Simulation summary

1. Sn3Ge4Si3 [Cm, No. 8], (001) in-plane biaxial strain of -2%: r2SCAN unit-cell parameter a 13.48 Å, b-axis lattice constant 4.047 Å, cell parameter along the c axis 10.15 Å, theoretical density 4.975 g/cm^3, mean NN distance 2.456 Å, shortest center-to-vertex distance in the Sn coordination polyhedron 2.543 Å
2. Fe3Ag3Sb2 [P4mm, No. 99]: r2SCAN DOS near EF (about ±0.2 eV) 0.444 states/eV per atom, spin polarization P close to the Fermi level -37.42 %, largest single-site spin moment (m_max) 2.796 Bohr magnetons